When KCu2S2 [Imm2] is calculated with DFT (r2SCAN), the magnetic moment is 0.00 μB/atom.